Calculated properties

* amorphous Ga-Zn-O with Ga:Zn = 2:1, O atom (bonded to 2 Ga and 1 Zn; 3.71 Å from the defect) at interstitial H (charge +1; as a hydroxyl; nearest metals Ga at 2.3 Å, Zn at 2.5 Å, Zn at 2.5 Å, Ga at 2.9 Å and Ga at 3.1 Å): HSE06 on r²SCAN geometries (remark: such values missed their lab check; a learned potential made the glass) ¹⁷O quadrupolar coupling constant C_Q 5.27 MHz
* one H2O molecule on free-standing graphene with a trivacancy, physisorbed configuration: r²SCAN+rVV10 (remark: the molecule can also react with the sheet) longest intramolecular O-H bond length 0.967 Å, maximal single-atom displacement in the host sheet 0.02 Å, total spin moment Ms 1 Bohr magnetons
* amorphous In-Ga-O with In:Ga = 1:1, O atom (bonded to 2 In and 1 Ga; 2.60 Å from the defect) at interstitial H (charge -1; as H on metal; nearest metals In at 1.8 Å, In at 2.1 Å, In at 3.1 Å, Ga at 3.3 Å and Ga at 3.3 Å): LAK on r²SCAN geometries (remark: such values missed their lab check; a learned potential made the glass; usually not the lowest form at this charge; includes a lasting rearrangement of the glass) ¹⁷O quadrupolar coupling constant C_Q 4.55 MHz
* N adatom on the Mo(110) surface with an initial C6H6 areal density of 1.7 nm⁻², cell cross-section 1.75 nm^2: RPBE//rev-vdW-DF2 (remark: the same calculation in rev-vdW-DF2 missed its lab check on clean surfaces) formation energy (reference species: NH3(g), H2(g)) -0.54 eV
* amorphous 2:3:1 indium-gallium-zinc oxide, Ga atom (bonded to 4 O at 1.82 to 1.91 Å) (the lower in coupling of 2 such), quenched, defect-free, sample ID 7: r²SCAN with semicore states (remark: such values missed their lab check; a learned potential made the glass) nuclear quadrupole coupling constant C_Q of ⁷¹Ga -13.6 MHz
* (10-10) face of beta-Si3N4 bearing 4.5 NH2 and 4.5 NH species per square nanometre, C atom (bonded to 3 H and Al; C-Al 2.01 Å; one of 2 alike) of intact adsorbed AlMe3, 0.76 nm⁻² coverage: HSE06 ΔSCF on r²SCAN+rVV10 geometries (remark: not checked against measurements) C 1s core-level shift with respect to C bound to 3 H and Al in gaseous TMA -2.03 eV
* clean (001) facet of β-Mo2N, etch step *Mo + *NH2 + HF(g) → *Mo-F + NH3(g) (HF turning NH2 into NH3; once the site has reacted with 2 HF), 1.44 nm^2 surface supercell: RPBE//r²SCAN+rVV10 (remark: not checked against measurements; a barrierless path may exist; a better way to the gas may need less; a higher saddle may lie on the way; its electronic state is in doubt; r2SCAN+rVV10's magnetism here may be an artefact; the surface is metastable, as it has a lower form) overall energy barrier, desorption included (largest energy rise from any state to any later state) 1.13 eV
* otherwise bare InP(110), reaction Ga(CH3)2* → GaCH3* + CH3* (decomposition of an adsorbed fragment; the group's CH3 moves to a surface In atom that is bonded to its site, and its Ga atom bonds to a surface P atom that is two bonds from its site) at two bonded surface atoms (In-CH3 and P-Ga(CH3)2), periodic surface cell, 1.47 nm²: HSE06-D3(BJ)//r²SCAN+rVV10 (remark: not checked against measurements) energy of reaction 0.37 eV, reaction energy to the product, at the best site found 0.20 eV